{"formula": "Si2H6 adsorbed on AlN(0001), with NH2 on three in four of the top Al atoms and NH3 on the rest", "case": "coverage 1.00 per nm², intact", "xc": "HSE06-D3//r2SCAN+rVV10", "remark": "not checked against measurements; the slab has an unscreened polarization field", "adsorption energy, negative when adsorption is favourable [eV]": -0.40}
{"formula": "interstitial molecular O2 in amorphous In-Ga-Zn-O with In:Ga:Zn of 5:1:6", "case": "at a site beside a void where it rests at charge 0 as a triplet O2 molecule, with O bonded to In at 2.64 Å, and O bonded to Zn at 2.29 Å, Zn at 2.38 Å, Fermi level at the conduction band minimum, against O2 gas", "xc": "DD-PBE0", "remark": "a learned potential made the glass; not checked against measurements, and a related check on crystals missed; without dispersion; one site in one model", "E^f (q = 0) [eV]": 1.40}
{"formula": "an extra La atom in hydrogenated amorphous silicon, with 10% H", "case": "charge +2, mean over cells' lowest sites", "xc": "r²SCAN", "remark": "this method missed its lab check; a learned potential made the glass; charge or spin leaves the guest in some cells", "nearest-neighbour distance from La [Å]": 2.76}
{"formula": "anatase cell of 24 TiO2 units in which scandium replaces 2 of the titanium atoms and 1 oxygen atom is missing", "case": "lowest-energy configuration found, zero stress, space group Pmm2", "xc": "GGA-PBEsol", "remark": "not checked against measurements", "theoretical E_gap [eV]": 2.24}
{"formula": "gaseous Ru(CO)(NH3)⁺", "case": "quartet, cation of: ammine(carbonyl)ruthenium", "xc": "ωB97X-D3(BJ)", "remark": "a ground state's spin is unsure", "Hirshfeld charge of the ruthenium atom [e]": 0.62, "Hirshfeld (stockholder) charge of bound CO [e]": 0.07, "sum of Hirshfeld atomic charges over the NH3 ligand [e]": 0.31, "Ru Hirshfeld spin population": 2.96, "Hirshfeld spin population on the carbonyl ligand": 0.02, "Hirshfeld spin on the ammonia ligand": 0.03}
{"formula": "α-quartz SiO2", "sg": "P3221", "case": "Ga on Si's site next to interstitial H, net spin 1 μB at charge -1 and 0 μB at charge -2, in a metastable form at charge -2", "xc": "HSE", "remark": "it has rearranged away from the named sites; one charge is never the lowest (negative U); the pair isn't bound at some charges; such values missed their lab check", "relaxation energy in charge state -1, from the equilibrium geometry of charge state -2 [eV]": 2.29, "electron–phonon coupling strength (Huang–Rhys factor) in charge state -1, from the geometry of charge state -2": 100, "effective phonon energy ħΩ in charge state -1, along the -1/-2 configuration coordinate [meV]": 20, "relaxation energy in charge state -2, from the equilibrium geometry of charge state -1 [eV]": 1.97, "electron–phonon coupling strength (Huang–Rhys factor) in charge state -2, from the geometry of charge state -1": 60, "effective phonon energy ħΩ in charge state -2, along the -1/-2 configuration coordinate [meV]": 29}
{"formula": "gas-phase reaction WF6 + Si(O)(OSiH3)2 → W(OSiF(OSiH3)2)F5", "case": "second reactant: a molecular model of a silanone, which is an Si=O; surface modeled: silica", "xc": "ωB97X-D3(BJ)", "molar reaction entropy ΔrS at T = 298 K and p = 1 bar [J/(mol K)]": -164.3, "zero-point energy correction to the reaction enthalpy [kJ mol⁻¹]": 7.4}
{"formula": "CaCu5-type LaCu5", "xc": "PBEsol + Boltzmann transport", "remark": "the same calculation in r2SCAN missed its lab check; the phonons aren't converged", "electrical resistivity due to phonon scattering at 295 K, current along a [uOhm cm]": 30.2, "phonon-limited electrical resistivity along c at 295 K [uOhm cm]": 14.3, "orientationally averaged phonon-limited resistivity at 295 K [uOhm cm]": 22.0}
{"formula": "the aqueous cleavage of the Si-N bond of Si(OH)3-NHSiH3 (a cluster model of silicon nitride) by HF2⁻", "case": "3 further explicit waters, etchant at 1 mol/L, associative path", "xc": "LC-ωPBE-D3(BJ)/SMD//B3LYP-D4", "remark": "this method missed its lab check", "Gibbs free energy of association of the separated reactants into the reactant complex at 25 °C [kJ mol⁻¹]": 15.0, "free energy of TS1 (Si–F formation with H transfer) relative to the isolated reactants at 25 °C [kJ mol⁻¹]": 52.6, "G_rel of the 1st intermediate (adduct, T = 25 °C, referenced to separated reactants) [kJ mol⁻¹]": 34.4, "TS2 free energy vs. free reactants (2 H transfers, 25 °C) [kJ mol⁻¹]": 59.2, "Gibbs free energy of the second intermediate (adduct) relative to the separated reactants at 25 °C [kJ mol⁻¹]": 0.3, "ΔG(TS3, Si–N cleavage) vs. separated reactants at 25 °C [kJ mol⁻¹]": 14.3}
{"formula": "formation of cyclo[C(CH)CHCHCHCH]* and H* from cyclo[C(CH2)CHCHCHCH]* on the Ir(111) facet", "xc": "non-spin-polarized r2SCAN+rVV10//rev-vdW-DF2 in VASP", "remark": "the same calculation in rev-vdW-DF2 missed its lab check; these minima needn't be the lowest", "activation barrier of the forward step, referenced to the local minimum just before the saddle point [eV]": 1.101, "reverse activation energy relative to the adjacent product-side local minimum [eV]": 0.405}
{"formula": "Σ51 (117)[1-10] symmetric tilt grain boundary in fcc Cu", "xc": "r2SCAN + Landauer transport", "remark": "this method missed its lab check", "specific resistance [fΩ m²]": 0.123, "mean electron reflectivity [%]": 12.2, "areal Landauer conductance [×10¹⁵ S/m²]": 0.9868}
{"formula": "rutile tin dioxide", "case": "H in an interstitial position, at the energy minimum of the migration path", "xc": "HSE", "remark": "not checked against measurements", "minimum principal component of the elastic dipole tensor, charge state +1, Fermi level at the valence band maximum (positive for expansion) [eV]": -2.7, "middle principal elastic dipole moment at charge +1, Fermi level at VBM (sign convention: positive expands the crystal) [eV]": 2.9, "maximum eigenvalue of the elastic dipole tensor Pij for q = +1 and EF = E_VBM (positive = expansive) [eV]": 8.0}
{"formula": "neutral Xe atom interacting with a neutral Pt atom in vacuum", "case": "collision: head-on, energy: CM frame, electronic state: lowest found", "xc": "scalar-relativistic CCSD(T)", "remark": "not checked against measurements", "turning-point distance for a collision energy of 300 eV [Å]": 1.034, "turning-point distance for a collision energy of 1000 eV [Å]": 0.774, "turning-point distance for a collision energy of 3000 eV [Å]": 0.569}
{"formula": "amorphous GaZnO_x (Ga/Zn = 2/1)", "case": "Ga atom (neighbours O at 1.82, 1.88 and 1.94 Å; H at 1.58 Å; nearest metal Zn at 2.88 Å; 1.58 Å from the defect) at interstitial H (charge -1; as H on metal; nearest metals Ga at 1.6 Å, Ga at 1.9 Å, Ga at 2.6 Å, Zn at 2.7 Å and Zn at 3.2 Å)", "xc": "r2SCAN ΔSCF", "remark": "not checked against measurements; a learned potential made the glass; usually not the lowest form at this charge; without the cell's charged background, about 0.2 eV higher per unit of positive charge", "Ga 2p core-level binding energy shift relative to the Ga average in the defect-free film [eV]": 0.20}
{"formula": "the gas-phase dissociation ZrCl3(NSi2H6)⁺ → ZrCl2(NSi2H6)⁺ (rearranged) + Cl", "xc": "ωB97M-V//ωB97X-D3(BJ)", "remark": "not checked against measurements", "dissociation energy at 0 K [eV]": 1.89}
{"formula": "gaseous ZrCp", "case": "name: (cyclopentadienyl)zirconium", "xc": "PBE0-D3(BJ)//ωB97X-D3(BJ)", "remark": "not checked against measurements; a ground state's spin is unsure", "vertical ionization energy [eV]": 5.48, "adiabatic IP [eV]": 5.48, "vertical electron affinity (VEA) [eV]": 0.59, "AEA [eV]": 0.61}
{"formula": "bare anatase TiO2(101)", "case": "ordered monolayer of the thiol C11H22S (R-SH → RS* + H*, R = undec-10-enyl, H* on a surface anion), 2.58 molecules per nm², 1 per cell", "xc": "rev-vdW-DF2", "remark": "this kind of calculation missed its lab check; such changes were mostly too negative; protons moved, so the layer isn't quite the equation's product", "work function shift ΔΦ on coating (vacuum-level step, excluding band bending) [eV]": -1.15}
{"formula": "adsorbate-free Cu2O(111)", "case": "ordered monolayer of the alcohol C18H38O (R-OH → RO* + H*, R = octadecyl, H* on a surface anion), grafting density 4.84 molecules/nm², 3 per simulation cell", "xc": "rev-vdW-DF2", "remark": "not checked against measurements; a non-stoichiometric surface may be more stable; not every molecule is bonded to the surface; protons moved, so the layer isn't quite the equation's product; includes a rearrangement of the surface", "average reaction energy per adsorbate (uncoated surface and gas as reference, negative = favourable) [eV]": -2.48, "grafting energy per unit area from the vapour onto the ungrafted surface (negative = favourable) [eV/nm²]": -12.0}
{"formula": "reaction [Ta(O2)(OH)3(H2O)2](aq) ⇌ [Ta(O2)(OH)4(H2O)]⁻(aq) + H⁺(aq)", "case": "ligand, in any protonation state: peroxide", "xc": "r2SCAN-D4/SMD//B3LYP-D4 with 12 explicit outer waters", "remark": "the same calculation in ωB97M-V/SMD missed its lab check; the method's mean absolute error on like measurements is 2.6 log units", "pK_a at 25 °C": 3.6}
{"formula": "O substituting for Se beside an empty Se site in the other Se sublayer of an unsupported 2H-WSe2 monolayer", "xc": "HSE", "remark": "not checked against measurements", "E_bind for neutral pair from neutral constituents (positive if bound) [eV]": 0.18}
{"formula": "clean Mo(110) single-crystal surface", "case": "ordered monolayer of the phosphonic acid C11H23O3P (R-PO(OH)2 → RPO3H* + ½ H2, R = undec-10-enyl), grafting density 4.09 molecules/nm², 2 per simulation cell", "xc": "rev-vdW-DF2", "remark": "this kind of calculation missed its lab check; such tilts were far too large", "average tail tilt angle from the surface normal [°]": 44}
{"formula": "gas-phase dissociative ionization e⁻ + SH(NEt2) → S(NEt2) + H⁺ + 2 e⁻", "xc": "PBE0-D3(BJ)//ωB97X-D3(BJ)", "remark": "not checked against measurements", "0 K thermochemical limit for the reaction [eV]": 16.40}
{"formula": "P adatom on Si-terminated PtSi(011) (b < a < c setting)", "xc": "rev-vdW-DF2", "net charge of the adsorbed species by Bader analysis [e]": -0.40, "ΔΦ_ads at an area of 1.58 nm² per adsorbate [eV]": 0.01, "wavenumber of the stiffest harmonic adsorbate mode [cm-1]": 347}
{"formula": "low-density a-InGaZnO4 (ρ = 5.53 g/cm³)", "case": "Zn atom (bonded to 4 O; 3.15 Å from the defect) at an O vacancy holding one H (charge -1; as H on metal; the missing O was bonded to 2 In and 1 Zn; nearest metals In at 2.0 Å, In at 2.1 Å, Zn at 2.7 Å, Zn at 3.5 Å and In at 3.6 Å)", "xc": "r²SCAN", "remark": "such values missed their lab check; a learned potential made the glass; it may ionize in a larger cell; metals trap two of the electrons, and in HSE06 such forms are almost never as stable as charge +1", "zinc-67 quadrupolar coupling C_Q [MHz]": -21.2, "asymmetry parameter of the nuclear quadrupole interaction": 0.35}
{"formula": "monoclinic hafnium oxide", "sg": "P21/c, monoclinic", "case": "Cu in an interstitial position, charge 0, spin 1/2, about C1 symmetry, nucleus: Cu with 4 O at 1.95 to 2.37 Å and 4 Hf at 2.57 to 2.74 Å, part of the defect and with the most spin", "xc": "HSE", "remark": "transition-metal guests' couplings missed their lab check; this charge is never the stable one", "A_iso(⁶³Cu) [MHz]": 1994, "⁶³Cu anisotropic HFCC T with A∥ = A_iso + 2T [MHz]": 41.6}
{"formula": "an isolated pair of neutral Si and Bi atoms", "case": "lowest electronic state found, head-on collision, by centre-of-mass energy", "xc": "scalar-relativistic LDA", "remark": "not checked against measurements; lacks spin-orbit coupling, which matters here", "turning-point distance for a collision energy of 1 eV [Å]": 1.808, "turning-point distance for a collision energy of 3 eV [Å]": 1.737, "turning-point distance for a collision energy of 10 eV [Å]": 1.582, "turning-point distance for a collision energy of 30 eV [Å]": 1.363, "turning-point distance for a collision energy of 100 eV [Å]": 1.080}
{"formula": "short-circuited Ir(001)/KNbO3(001)/Ir(001) capacitor with a tetragonal P4mm film", "case": "17 cation planes thick, ending in NbO2, fcc Ir strained to fit the film, abrupt single-domain model, planes counted from the interface that the polarization points away from", "xc": "r2SCAN+rVV10", "remark": "not checked against measurements", "LDOS at EF (cation plane 13) [per eV per cation]": 0.22, "LDOS at EF (cation plane 14) [per eV per cation]": 0.0040, "LDOS at EF (cation plane 15) [per eV per cation]": 0.32, "LDOS at EF (cation plane 16) [per eV per cation]": 0.0098, "LDOS at EF (cation plane 17) [per eV per cation]": 0.42}
{"formula": "Ir_3 cluster on the clean RuAl(110) surface", "case": "most stable configuration found, no reaction with the surface", "xc": "GGA-PBEsol", "remark": "the same calculation in r2SCAN+rVV10 missed its lab check", "energy released per atom when isolated adatoms aggregate into the cluster (positive if exothermic) [eV]": 0.46, "energy to remove one atom from the cluster as an isolated adatom [eV]": 0.61, "energy per atom relative to the bulk metal [eV]": 1.03, "binding energy per atom relative to free atoms (positive = bound) [eV]": 7.35}
{"formula": "slab model of the orthorhombic Pca21 ZrO2 (101) surface (free-standing, 12 cation layers)", "case": "polar axis along c, 1×2 supercell, 1 O²⁻ transferred from the negative to the positive surface per 74 Å²", "xc": "one-shot HSE06 on r2SCAN+rVV10 orbitals and geometries", "remark": "not checked against measurements", "E_surf (mean of both faces) [J/m²]": 1.62, "excess energy over the monoclinic bulk crystal (space group P21/c) [meV per cation]": 375.0, "polymorph energy of the bulk from which the slab was cut, measured from the monoclinic (P21/c) bulk [meV per cation]": 62.4}
{"formula": "clean Si(100)-p(2×2) surface with asymmetric dimers", "case": "C atom (in CH3Al; bonded to 3 H and Al) of reacted AlHMe2 (split into CH4Al (on Si) and CH3 (on Si)), adsorbed at an areal density of 0.85/nm²", "xc": "r2SCAN on r2SCAN+rVV10 geometries", "remark": "other products may be lower", "ground-state partial charge on C from Bader analysis [e]": -0.68, "Q_Bader of C (final state, incl. core-hole charge) [e]": -1.40, "core-hole-induced increase in the adsorbate's Bader electron count (overestimates CT)": 0.45}
{"formula": "the gas-phase dissociation Zr(NCO)(OMe)3⁻ → Zr(NCO)(OMe)2 + OCH3⁻", "xc": "ωB97M-V//ωB97X-D3(BJ)", "remark": "not checked against measurements", "dissociation energy at 0 K [eV]": 3.46}
{"formula": "the gas-phase reaction Ir(EtCp)(CO)2 + H2 → IrH(CO)2 + EtCpH", "xc": "transition-state theory on ωB97M(2)//PBE0-D3(BJ)", "remark": "not checked against measurements; the saddle lies below the separated products; oxidative addition wasn't searched", "log10 of the effective first-order rate constant in s⁻¹ for 100 Pa of coreactant at 200 °C": -15.9, "log10 of the effective first-order rate constant in s⁻¹ for 100 Pa of coreactant at 300 °C": -11.6, "log10 of the effective first-order rate constant in s⁻¹ for 100 Pa of coreactant at 400 °C": -9.3}